Calculated properties

Crystal	Symmetry	System	Functional	Result
silicon carbodiimide nitride	Aea2	platinum on the silicon site (Pt(Si))	DFT-HSE06	distance from the Pt atom to its nearest neighbour, N (charge -2) 2.06 Å; displacement of the Pt atom from the lattice site (charge -2) 0.63 Å; distance from the Pt atom to its nearest neighbour, N (charge -3) 2.04 Å; displacement of the Pt atom from the lattice site (charge -3) 0.92 Å; distance from the Pt atom to its nearest neighbour, N (charge -4) 1.97 Å; displacement of the Pt atom from the lattice site (charge -4) 1.00 Å
indium aluminum nitride InAl7N8	Cm	platinum in an interstitial position (Pt(i)), an ordered alloy	DFT-r2SCAN	distance from the Pt atom to its nearest neighbour, N (charge +4) 2.13 Å; distance from the Pt atom to its nearest neighbour, N (charge +2) 1.83 Å; distance from the Pt atom to its nearest neighbour, N (charge +1) 1.89 Å; distance from the Pt atom to its nearest neighbour, N (charge 0) 2.03 Å